Simulation summary

- NH2NH adsorbed on Ru(0001) precovered with 1.9 chd per nm², 1.59 nm² cell, chd: 1,3-cyclohexadiene: rev-vdW-DF2 (remark: this method missed its lab check on clean surfaces) reaction energy of formation from gaseous NH3 and gaseous H2 0.38 eV